DFT results

With optB88-vdW//r²SCAN+rVV10, we obtain for the reaction [C5H7O2]* + Mo(CO)6 → [C5H7O2]Mo(CO)5* + CO at a full inhibitor layer of acetylacetone (enol) (bound by Hacac → C5H7O2* + ½ H2; 3.3 per nm²), less one molecule per cell, on clean Mo(110) surface (1.54 nm² cell) (remark: not checked against measurements; other bonds change too) a ΔE_rxn (separated reactants → adsorbed products) of -1.31 eV and a net reaction energy with reactants and products at infinite separation of -1.37 eV.
Calculations on CpH adsorbed on N/Ti-terminated TiN(100) with detailed balance with unit sticking on optB88-vdW//rev-vdW-DF2 (remark: the same calculation in rev-vdW-DF2 missed its lab check on binding energies) yield a lg(k_des/s⁻¹) at T = 200 °C of 8.5, a lg(k_des/s⁻¹) at T = 300 °C of 9.8 and a lg(k_des/s⁻¹) at T = 400 °C of 10.7.
Calculations on the aqueous conversion of [Zn(CH2N5)(H2O)5]⁺ (octahedral, singlet, ligand bound by 1 ring N) to [Zn(CH2N5)(H2O)4]⁺ (trigonal bipyramidal, singlet, ligand bound by 1 ring N) (balanced by liquid water; ligand, in any protonation state: 5-aminotetrazolate) with r²SCAN-D4/SMD//B3LYP-D4 with no outer waters (remark: not checked against measurements) yield a ΔG⦵ at 25 °C of 9.2 kJ mol⁻¹.
Calculations on the gas-phase reaction HfBr4 + HF → HfFBr3 + HBr with transition-state theory on ωB97M-V//PBE0-D3(BJ) (remark: not checked against measurements; the barrier from the reactants' complex may be much higher) yield a lg(k′/s⁻¹) at 200 °C and 100 Pa coreactant partial pressure, pseudo-first-order of 2.9, a lg(k′/s⁻¹) at 300 °C and 100 Pa coreactant partial pressure, pseudo-first-order of 3.0 and a lg(k′/s⁻¹) at 400 °C and 100 Pa coreactant partial pressure, pseudo-first-order of 3.1.
Calculations on a two-atom system of uncharged Zn and In in free space (lowest electronic state found, spin-unrestricted) with scalar-relativistic LDA (remark: unlike r2SCAN's) yield a net number of unpaired electrons at 1.4 Å of 1 and a net number of unpaired electrons at 1.5 Å of 1.
With r²SCAN+rVV10, we obtain for a surface Ta atom (bonded to 10 Ta, and to C of the adsorbate; 0.1 Å above the adsorbate-free surface's top heavy atom) beside reacted acetic acid (split into C2H3O (on Ta) and OH (on Ta)) on bare Ta(110) (coverage 0.81 per nm²) (remark: other products may be lower) a shortest Ta–Ta bond length of 2.77 Å, a maximum bond distance r_max(Ta–Ta) of 3.44 Å and a Ta–C bond length to the adsorbate of 2.29 Å.
With LAK on r²SCAN geometries, we obtain for an O atom (bonded to 3 Ga at 1.87 to 1.95 Å) (the 3rd highest in coupling of 3 such) in amorphous Ga2O3 (defect-free, quenched sample 1) (remark: such values missed their lab check; a learned potential made the glass) an electric quadrupole coupling constant C_Q of the O-17 nucleus of 5.05 MHz.
With dielectric-dependent r²SCAN hybrid on r²SCAN geometries, we obtain for C_Si at the 60° perfect dislocation in elemental silicon (Si) (Fd-3m, #227) (Burgers vector 1/2⟨110⟩, line along ⟨110⟩, glide plane (111), core structure: glide set, with a 5/7 ring and its core atoms paired along the line, one defect per 15.4 Å of line) (remark: the same calculation in r2SCAN missed its lab check) a segregation energy to the dislocation for charge state 0, sign chosen so that positive means attraction of 1.37 eV.